- fluorite-type SiO2 in Fm-3m: BKS (force field) relative energy E_rel (reference: Pa3̄ structure) 388.8 meV per atom
- Ga in Im-3m: MACE-MPA-0 (machine-learned potential) relative energy E_rel (reference: Pa3̄ structure) -10.24 meV per atom
- CTe2 in Cmce: rev-vdW-DF2 relative energy E_rel (reference: Pa3̄ structure) -18.80 meV per atom
- MgSe₂ in P3̄m1, trigonal: r2SCAN (remark: doubtful: it includes the strain energy of another functional's geometry) relative energy E_rel (reference: Pa3̄ structure) 498.7 meV per atom
- carbon dioxide-III in Cmce, orthorhombic: mBEEF (remark: doubtful: it includes the strain energy of another functional's geometry) relative energy E_rel (reference: Pa3̄ structure) 8.22 meV per atom
- rock-salt aluminum antimonide in Fm3̄m, cubic: PET-OMat-S (machine-learned potential) relative energy E_rel (reference: Pa3̄ structure) 111.5 meV per atom
- simple cubic phosphorus: r²SCAN+D3(BJ) relative energy E_rel (reference: Pa3̄ structure) -817.1 meV per atom
- carbon disulphide (CS₂) in P3̄m1, trigonal: SCAN (remark: doubtful: it includes the strain energy of another functional's geometry) relative energy E_rel (reference: Pa3̄ structure) 1259 meV per atom